Simulation summary

ScAlN2 (P3m1) by revPBE -> calculated widest gap near the Fermi level 3.223 eV, calculated gap between filled and empty levels 3.223 eV
indium monosulfide (No. 194), two-dimensional crystal, thickness 1 layer by PET-OMAD-S+D3(BJ) (machine-learned potential) -> cleavage energy 0.46 J/m2
CoNi2 (No. 164), (0001) surface plane, film thickness 6.0 Å by vdW-DF -> work function 4.55 eV
TaNbO5 (No. 8) by PBE -> volume 18.3 Å³/atom
gallium selenide, two-dimensional crystal, at an in-plane biaxial strain of -1% by PBEsol -> ionization energy 5.95 eV
GaAl2P3 (Imm2), (100) surface, 5.8 Å film by BLYP+D3(BJ) -> ionization energy 5.13 eV
In3Ga3As5Sb (No. 156), V_As (q = 0) defect (site 2 of 5), 48-atom host supercell, chemical potentials taken from the elemental phases by PBEsol -> defect formation energy 2.54 eV
GaAl3O6 (No. 6), Ga_i (q = 0) defect, 30 atoms per supercell by PBEsol -> largest shift of a host atom 1.486 Å
HfTa2Mo2C5 (No. 12) by MACE-MPA-0 (machine-learned potential) -> volume 11.2 Å³/atom
HfAgGe (No. 139), Hf_i (q = 0) defect, 30-atom host supercell, chemical potentials taken from the elemental phases by PBE+rVV10L (remark: doubtful: it includes the strain energy of another functional's geometry) -> defect formation energy 4.26 eV
alpha-cristobalite silica, B_Si defect, 12.5% B-doped by LDA -> calculated widest gap near the Fermi level 5.429 eV, calculated gap between filled and empty levels 0.126 eV; vs experimental value: undoped SiO2 (phase not stated): band gap = 9.0 eV (indirect)
In4NPAs2 (No. 1), S_N defect, 1 in every 4 substituted by r2SCAN (remark: doubtful: the average over energy may be far from the value at the Fermi level itself, and can even change the other way) -> density of states within about 0.4 eV of the Fermi level 0.079 states/eV per atom